## Mo(110), with half a layer of O in threefold hollows (2×1), surface Mo atom (bonded to 2 O and 10 Mo, and to N of the adsorbate; 0.9 Å below the adsorbate-free surface's top heavy atom) beside reacted Hf(NEt2)4 (split into C12H30HfN3 (on O) and C4H10N (on Mo)), coverage 0.55 per nm²
r²SCAN ΔSCF on r²SCAN+rVV10 geometries results
remark: its lab check passed, but had no case like this; other products may be lower
core-level Mo 3d5/2 binding energy (from the Fermi level, calibrated to one measured line): 228.32 eV
core-level Mo 3d5/2 binding-energy shift (relative to the substrate's own line): 0.42 eV
initial-state part of the Mo 3d5/2 shift (relative to the substrate's own line): 0.49 eV
final-state (screening) part of the Mo 3d5/2 shift (relative to the substrate's own line): -0.07 eV